First-principles data

Compound & System & Method & Remark & log10 θ$_{mol}$,eq (fractional, non-reactive) at 250 °C \\
\hline
amorphous SiO$_{2}$ with 4.1×10¹⁴ OH/cm² & HfCl4 adsorbed on a full inhibitor layer of trimethoxy(phenyl)silane (bound by SiPh(OMe)3 + H* → SiC8H11O2* + CH4O; 2.1 per nm²), 1.45 nm² surface unit cell, gas-phase pressure of 10 Pa & transition-state theory on rev-vdW-DF2//r²SCAN+rVV10 & not checked against measurements; one patch of a glass that a learned potential made; the slab has a lower form; with estimated vibrations & -4.4 \\